Calculated properties

monoclinic HfN4Sc4Zr (C2/m, monoclinic) was studied in DFT-PBEsol, where its V/N equals 13.7 A^3/atom.

Within GFN1-xTB (tight binding), rhombohedral AlGaP2 (R3m, rhombohedral) (+1.5% (0001) biaxial strain) is found to have a wavenumber of the lowest-lying optical phonon at the Brillouin zone centre (negative if imaginary) of 82.58 1/cm.